Calculated properties

When a single Zr adatom on Cu(110) is calculated with r2SCAN+rVV10 (remark: the adatom is metastable, as it's lower once it enters or rearranges the surface), the distance to the nearest Cu atom (at its lowest site) is 2.55 Å, the height above the clean surface's outermost atom (at its lowest site) is 1.32 Å, the Bader charge (at its lowest site) is 1.20 e and the magnitude of its Hirshfeld spin moment (at its lowest site) is 0.83 μB.